formula, symmetry, functional, calculated electronic band gap [eV]
corundum-type Mg₄O₉Ta₂, "P3̄c1, No. 165", DD-r2SCANH with spin-orbit coupling, 7.3